Calculated properties

| compound | space group | theory | remark | result |
|---|---|---|---|---|
| CdIn2GeSb4 | I-42m | PBEsol | - | elastic constant C44 26.95 GPa; highest zone-centre vibration of the computed cell 208.8 cm⁻¹; Poisson's ratio (Hill average) 0.302; longitudinal speed of sound in a polycrystal 3.553 km/s; transverse speed of sound in a polycrystal 1.893 km/s; elastic Debye temperature 196.7 K |
| AlGaRu2 | Fm-3m | PBEsol | - | elastic constant C44 135.4 GPa; Poisson's ratio (Hill average) 0.289; longitudinal speed of sound in a polycrystal 6.327 km/s; transverse speed of sound in a polycrystal 3.447 km/s; elastic Debye temperature 483.5 K |
| ZnPbP2 | I-42d | PBEsol | - | elastic constant C44 45.12 GPa; highest zone-centre vibration of the computed cell 334.4 cm⁻¹; Poisson's ratio (Hill average) 0.276; longitudinal speed of sound in a polycrystal 4.307 km/s; transverse speed of sound in a polycrystal 2.396 km/s; elastic Debye temperature 277.4 K |
| AlGa2TlAs4 | I-42m | BEEF-vdW | - | elastic constant C44 41.53 GPa; Poisson's ratio (Hill average) 0.245; longitudinal speed of sound in a polycrystal 4.221 km/s; transverse speed of sound in a polycrystal 2.454 km/s; elastic Debye temperature 273.9 K |
| TaS2H | R3m | PET-OMAD-S+D3(BJ) (machine-learned potential) | - | elastic constant C44 18.44 GPa; Poisson's ratio (Hill average) 0.245 |
| Al3Ba3Ge2SbO14 | P321 | SevenNet-l3i5+D3(BJ) (machine-learned potential) | - | elastic constant C44 57.83 GPa; Poisson's ratio (Hill average) 0.297; longitudinal speed of sound in a polycrystal 5.688 km/s; transverse speed of sound in a polycrystal 3.059 km/s; elastic Debye temperature 418.0 K |
| Pd2LaSrP2 | P-3m1 | PET-MAD-S 1.6 (machine-learned potential) | - | elastic constant C44 34.78 GPa; Poisson's ratio (Hill average) 0.291; longitudinal speed of sound in a polycrystal 4.376 km/s; transverse speed of sound in a polycrystal 2.376 km/s; elastic Debye temperature 283.6 K |
| CdZn2Se2Te | P3m1 | PET-OMat-S (machine-learned potential) | - | elastic constant C44 18.57 GPa; Poisson's ratio (Hill average) 0.305; longitudinal speed of sound in a polycrystal 3.675 km/s; transverse speed of sound in a polycrystal 1.945 km/s; elastic Debye temperature 214.1 K |
| AlGa2PAs2 | P3m1 | GFN1-xTB (tight binding) | - | elastic constant C44 28.59 GPa; Poisson's ratio (Hill average) 0.275; Vickers hardness (empirical estimate) 4.740 GPa; longitudinal speed of sound in a polycrystal 4.901 km/s; transverse speed of sound in a polycrystal 2.730 km/s; elastic Debye temperature 319.1 K |
| Zn2KRbP2 | P-3m1 | PET-OMAD-S (machine-learned potential) | - | elastic constant C44 17.75 GPa; Poisson's ratio (Hill average) 0.208; longitudinal speed of sound in a polycrystal 4.640 km/s; transverse speed of sound in a polycrystal 2.818 km/s; elastic Debye temperature 318.8 K |
| RhIrSrO6 | P312 | r2SCAN | - | elastic constant C44 38.08 GPa; largest spin moment on one atom 0.843 μB |
| AlCoMn | P4/nmm | HSE06 | doubtful | elastic constant C44 102.2 GPa; Poisson's ratio (Hill average) 0.236; longitudinal speed of sound in a polycrystal 5.064 km/s; transverse speed of sound in a polycrystal 2.977 km/s; elastic Debye temperature 405.1 K |
| Al4GaN5 | I-4 | SevenNet-l3i5 (machine-learned potential) | - | elastic constant C44 162.9 GPa; highest zone-centre vibration of the computed cell 718.2 cm⁻¹; Poisson's ratio (Hill average) 0.263; Vickers hardness (empirical estimate) 16.40 GPa; longitudinal speed of sound in a polycrystal 9.432 km/s; transverse speed of sound in a polycrystal 5.350 km/s |
| SrHgSi | P63/mmc | PET-OMat-S (machine-learned potential) | - | elastic constant C44 24.93 GPa; Poisson's ratio (Hill average) 0.252; longitudinal speed of sound in a polycrystal 3.352 km/s; transverse speed of sound in a polycrystal 1.931 km/s; elastic Debye temperature 213.3 K |
| VNb2Ti2N5 | P3m1 | PET-OMAD-S (machine-learned potential) | - | elastic constant C44 166.3 GPa; Poisson's ratio (Hill average) 0.223; longitudinal speed of sound in a polycrystal 8.860 km/s; transverse speed of sound in a polycrystal 5.291 km/s; elastic Debye temperature 816.1 K |
| TlScSSe | P-6m2 | SevenNet-l3i5 (machine-learned potential) | - | elastic constant C44 16.99 GPa; Poisson's ratio (Hill average) 0.295; longitudinal speed of sound in a polycrystal 3.448 km/s; transverse speed of sound in a polycrystal 1.859 km/s; elastic Debye temperature 211.1 K |
| Pb2SiGeC2 | P3m1 | PET-MAD-S 1.6 (machine-learned potential) | - | elastic constant C44 9.00 GPa; highest zone-centre vibration of the computed cell 669.2 cm⁻¹; Poisson's ratio (Hill average) 0.293 |
| SrLi2S2 | P-3m1 | PET-OMat-S (machine-learned potential) | - | elastic constant C44 33.95 GPa; Poisson's ratio (Hill average) 0.209; longitudinal speed of sound in a polycrystal 5.662 km/s; transverse speed of sound in a polycrystal 3.435 km/s; elastic Debye temperature 412.5 K |
| Pt2TiZrCa | I-4m2 | PET-OMAD-S (machine-learned potential) | - | elastic constant C44 20.79 GPa; Poisson's ratio (Hill average) 0.377; longitudinal speed of sound in a polycrystal 4.157 km/s; transverse speed of sound in a polycrystal 1.845 km/s; elastic Debye temperature 223.9 K |
| CsBaCl3 | P4/mbm | PBEsol | - | elastic constant C44 5.87 GPa; highest zone-centre vibration of the computed cell 218.4 cm⁻¹; Poisson's ratio (Hill average) 0.338 |
| Al2Pt2LaMg | P-3m1 | SevenNet-l3i5 (machine-learned potential) | - | elastic constant C44 13.82 GPa; Poisson's ratio (Hill average) 0.399; longitudinal speed of sound in a polycrystal 3.685 km/s; transverse speed of sound in a polycrystal 1.511 km/s; elastic Debye temperature 187.9 K |
| Rh9WCr2 | P-3m1 | PET-OMat-S (machine-learned potential) | - | elastic constant C44 132.4 GPa; Poisson's ratio (Hill average) 0.223; longitudinal speed of sound in a polycrystal 5.872 km/s; transverse speed of sound in a polycrystal 3.507 km/s; elastic Debye temperature 480.6 K |
| Pd3Au4 | I4/mmm | PBEsol | - | elastic constant C44 63.85 GPa; Poisson's ratio (Hill average) 0.392; longitudinal speed of sound in a polycrystal 3.860 km/s; transverse speed of sound in a polycrystal 1.629 km/s; elastic Debye temperature 218.1 K |
| Ni6GeSi2 | P-6 | SevenNet-l3i5 (machine-learned potential) | doubtful: it relaxed to a cell whose proportions differ from the given one's by over 8% | elastic constant C44 75.71 GPa; Poisson's ratio (Hill average) 0.386; longitudinal speed of sound in a polycrystal 5.377 km/s; transverse speed of sound in a polycrystal 2.319 km/s; elastic Debye temperature 345.5 K |